DFT results

formula, symmetry, system, functional, remark, result
In3GaAs2Sb2, Pmm2, "Te substituting for Sb, 1 in 8", r²SCAN+D3(BJ)-ATM+SOC, doubtful: it includes the strain energy of another functional's geometry, substitution energy 0.04 eV
Pd20Te7, R-3, "S substituting for Te (12-fold site), 1 in 14", HSE, doubtful: it includes the strain energy of another functional's geometry, substitution energy 1.70 eV
HfSe₃, P2₁/m, "2D form, 2 layers", r²SCAN+D3(BJ), -, ionization energy 5.57 eV
Sr₆Ru₃O₁₄, P3, -, GGA-PBEsol, not the ground state, largest spin moment on one atom 1.573 μB